Computed values

r2SCAN run on Ge₂Sn₂TeSSe₂ [Cm] (remark: doubtful: it includes the strain energy of another functional's geometry) finished: mixing energy relative to GeSnSSe and GeSnTeSe in the Cm structure = 20.73 meV atom⁻¹
HSEsol+SOC run on Nb₃VC₂Si₂ [Pm] finished: theoretical band-gap energy = 0.00 eV
r2SCAN run on Ge₄S₂SeTe [Cm] (remark: doubtful: it relaxed to a cell whose proportions differ from the given one's by over 8%) finished: B0 = 27 GPa
r2SCAN run on CaAgRhH₆ [F4̄3m] finished: lowest optical phonon frequency at Γ (imaginary shown as negative) = 68.99 cm⁻¹, average high-frequency dielectric constant = 5.090, polarization-averaged long-wavelength refractive index = 2.256, extraordinary minus ordinary refractive index = 0.000
PBEsol run on Ni₂AgAl₃ [P4/mmm] (remark: without LO-TO splitting) finished: highest-frequency Γ mode without LO–TO splitting = 356 cm⁻¹
r2SCAN run on Mg₂Pb₂S₃Se [R3m] finished: orientationally averaged effective hole mass (harmonic average) = 0.756 m₀
LDA run on RbPBr₆ [C2/m] (remark: doubtful: it relaxed to a cell whose proportions differ from the given one's by over 8%; without LO-TO splitting) finished: highest-frequency Γ mode without LO–TO splitting = 342 cm⁻¹
r2SCAN run on SnSi4C2Ge3 [Imm2] finished: theoretical band-gap energy = 0.00 eV
LDA run on W₃Ge₅As [C2], keeping the Ta₃Ge₅As lattice finished: mean density of states in a window of roughly ±0.2 eV centred on EF = 0.398 states/eV per atom
HSE06 run on Nb₂Ni [I4/mcm] finished: volume per atom = 15.4 Å³ per atom
PET-OMat-S (machine-learned potential) run on Pb2Ge7Si3 [P3m1] finished: lowest optical phonon frequency at Γ (imaginary shown as negative) = 24.67 cm⁻¹
r2SCAN run on Ag₂HgGeSe₄ [I4̄2m] finished: volume per atom = 22.9 Å³ per atom
PET-OMat-S (machine-learned potential) run on WRu₃Al₂ [P4/mmm], -2% equibiaxial strain in (100) finished: mean in-plane stress (negative in compression) = -6.555 GPa
r2SCAN run on TlCdInI₃Br₃ [P1] finished: heat of formation = -0.99 eV/atom
rev-vdW-DF2 run on ordered NbSe₀.₅S₀.₅ [Pmm2] finished: volume per atom = 17.0 Å³ per atom
r2SCAN run on Hf₂ZnN [R3̄m] (remark: without LO-TO splitting) finished: highest-frequency Γ mode without LO–TO splitting = 528 cm⁻¹